Computed values

Q: What does r2SCAN+SOC give for SrAgScSe₃ (space group P2₁/m) (remark: The undoped crystal's own electrons and holes change the coefficient by 10 μV/K or more up to 10¹⁸ per cm³ at 900 K, and the second set's often at heavier doping and lower temperature too. Those values hang on the gap, and on giving electrons and holes the same relaxation time. r2SCAN usually makes a gap too narrow. HSE06 gives these bands a gap of 1.40 eV)?
A: The undoped Seebeck coefficient (best conducting, 600 K) is 131 μV/K, the undoped Seebeck coefficient (best conducting, 900 K) is 58 μV/K, the undoped Seebeck coefficient (second, 600 K) is -525 μV/K, the undoped Seebeck coefficient (second, 900 K) is -414 μV/K, the undoped Seebeck coefficient (third, 600 K) is 29 μV/K and the undoped Seebeck coefficient (third, 900 K) is 56 μV/K.

Task: estimate the r2SCAN+SOC result for PdP₂ (palladium diphosphide) (space group C2/c) (remark: The undoped crystal's own electrons and holes change the coefficient by 10 μV/K or more up to 10¹⁸ per cm³ at 600 K and up to 10¹⁹ at 900 K, and the second set's often at heavier doping and lower temperature too. Those values, of which some even have their sign reversed, hang on the gap, and on giving electrons and holes the same relaxation time. r2SCAN usually makes a gap too narrow. HSE06 gives these bands a gap of 0.99 eV).
Answer: undoped Seebeck coefficient (300 K) -511 μV/K, undoped Seebeck coefficient (600 K) -228 μV/K and undoped Seebeck coefficient (900 K) -136 μV/K